Simulation summary

PET-OMat-S (machine-learned potential) predicts that ordered BeSe₀.₂₅S₀.₇₅ (P-43m) has a bulk elastic modulus of 88 GPa.

SevenNet-l3i5 (machine-learned potential) predicts that ordered RuGe₀.₅Si₀.₅ (P2₁) has a bulk elastic modulus of 144 GPa.

PET-OMAD-S+D3(BJ) (machine-learned potential) gives rutile GeO2 (P42/mnm) a bulk elastic modulus of 235 GPa. Measurements on GeO2 (P42/mnm) find a bulk modulus of 265 GPa (rutile type, K' fixed at 4, high-pressure X-ray diffraction).

PET-MAD-S 1.6 (machine-learned potential) gives In₃Al₃AsSb₅ (P3m1) a bulk elastic modulus of 49 GPa.

GGA-PBEsol gives ThSi₂ (P6/mmm) a bulk elastic modulus of 117 GPa.

MACE-MPA-0 (machine-learned potential) gives LiInTe2 (Fd-3m) a bulk elastic modulus of 30 GPa.

CHGNet 0.3.0 (machine-learned potential) predicts that TaSTe (F-43m) (remark: doubtful: the cell is unstable against strain in DFT) has a bulk elastic modulus of 23 GPa.

MACE-MPA-0 (machine-learned potential) gives KLaSn2O6 (Pmm2) a bulk elastic modulus of 148 GPa.